Computed values

formula	symmetry	system	method	result
Ba2Ti2SiO8	Cm	-	r²SCAN	formation energy -3.29 eV per atom
InCdNi3S2	#166	compare: mixture	LDA against the same mixture	energy in LDA above the mixture of its competing phases -30 meV per atom
Ba2Pt	P-3m1	-	r²SCAN	phonon-limited resistivity at 300 K 21.4 μΩ cm
Pb3Mg	#221	-	r²SCAN	volume 28.9 Å³ per atom
KNO	#14	-	r²SCAN	volume 15.6 Å³ per atom
PaOs2	Fd-3m	-	r²SCAN	formation energy -0.28 eV per atom
MgSb2I2	#166	temperature: 300, bands: hse06, carriers: holes, doping: 19	AMSET (r2SCAN's bands fitted to HSE06's, with spin-orbit coupling)	rate at which polar phonons scatter holes in the pure crystal at 300 K 52.0 per ps; Seebeck coefficient with 10¹⁹ holes per cm³ at 300 K by AMSET 271 μV/K
ZnTl2Se2S2	#5	-	optB86b-vdW	formation energy -0.29 eV per atom